Calculated properties

Formula; Symmetry; Theory; Average DOS within approximately ±0.4 eV of the Fermi level [states/eV per atom]
Sn2Mo2S7Te; Cm; r2SCAN-L; 0.413